Ru (No. 194), solute Ag on the (0001) surface, B ledge (close-packed, triangular-microfacet riser) in an alternating A/B step train on the (01-19) vicinal plane, not reconstructed, 10.5 Å mean terrace width, one Ag for each 8.1 Å of ledge, fcc-hollow silver adatom on the terrace; PBEsol; Δz above the unrelaxed top layer of the terrace 2.16 angstrom; d_min(Ag-Ru) 2.71 angstrom
Cu (Fm-3m), adsorbed atomic Se on the (111) surface, unreconstructed, with the B step (close-packed, with a triangular microfacet), on the vicinal (332) surface with terraces 11.7 Å wide, one Se per 7.6 Å of step, with Se in the terrace's middle, in an hcp hollow, bonded to 3 Cu of the terrace; PBEsol; Δz above the unrelaxed top layer of the terrace 1.76 angstrom; d_min(Se-Cu) 2.33 angstrom
Pt (No. 225), solute Cu on the (111) surface, Cu dopant occupying a surface Pt lattice site in the middle of the terrace, one dopant per 8.3 Å step length, non-reconstructed (332) vicinal slab, 12.8 Å terraces, close-packed B-step with a triangular microfacet; PBEsol; Δz above the unrelaxed top layer of the terrace -0.02 angstrom; d_min(Cu-Pt) 2.68 angstrom
Pd (No. 225), solute Cd on the (111) surface, Cd adatom in a terrace hcp hollow of the unreconstructed stepped (332) surface, 12.7 Å terraces separated by close-packed B steps with triangular microfacets, one adatom per 8.2 Å of step; PBEsol; Δz above the unrelaxed top layer of the terrace 2.14 angstrom; d_min(Cd-Pd) 2.67 angstrom
Rh (No. 225), adsorbed atomic O on the (111) surface, unreconstructed stepped (332) surface, 12.3 Å wide terraces, close-packed B steps with triangular microfacets, O adsorbed in hcp hollows at the terrace center every 8.0 Å parallel to the step, each bound to 3 terrace Rh; PBEsol; Δz above the unrelaxed top layer of the terrace 1.19 angstrom; d_min(O-Rh) 1.97 angstrom
Ni (Fm-3m), adsorbed atomic O on the (111) surface, unreconstructed, with the A step (close-packed, with a square microfacet), on the vicinal (557) surface with terraces 12.0 Å wide, one O per 7.3 Å of step, with O in the terrace's middle, in an hcp hollow, bonded to 3 Ni of the terrace; PBEsol; Δz above the unrelaxed top layer of the terrace 1.17 angstrom; d_min(O-Ni) 1.81 angstrom